First-principles data

Q: What does DFT-PBEsol give for trigonal Al2C2Mo3Ti (space group No. 156) (+2% [0001] uniaxial strain, lateral dimensions fixed)?
A: The calculated Eg is 0.00 eV.